Computed values

dielectric-dependent range-separated hybrid r2SCAN gives an adatom of Sb on free-standing monolayer h-BN (remark: such values missed their lab check) a transition level above valence band (+1/0) of 1.71 eV, a transition level relative to the vacuum level (+1/0) of -6.13 eV, a transition level above valence band (0/-1) of 6.28 eV and a transition level relative to the vacuum level (0/-1) of -1.56 eV. DD-RSH-CAM predicts that interstitial Ni in α-GeSe in Pnma (remark: a lower state may be missing; less sure for a partly filled d or f shell; a charge may not be stable; this method missed its lab check) has a transition level above valence band (+2/+1) of 1.07 eV, a transition level below conduction band (+2/+1) of 0.22 eV, a transition level above valence band (+1/0) of 1.09 eV and a transition level below conduction band (+1/0) of 0.20 eV. HSE predicts that substitutional Ni on the Zn site (NiZn) in ZnTe (remark: spin-orbit coupling matters here, and is left out; less sure for a partly filled d or f shell; this method missed its lab check) has a transition level above valence band (0/-1) of 0.99 eV and a transition level below conduction band (0/-1) of 1.33 eV. r²SCAN predicts that a substitutional Rh dopant (RhSi) in Si (overall spin moment 0 μB when the defect charge is +1, 1 μB when it is 0) (remark: this method missed its lab check) has a transition level above valence band (+1/0) of 0.42 eV and a transition level below conduction band (+1/0) of 0.35 eV. In the lab, Si (Fd-3m) shows a defect level below the conduction band of 0.58 eV (for Rh, donor, substitutional, DLTS) and a defect level below the conduction band of 0.57 eV (for Rh, donor, substitutional).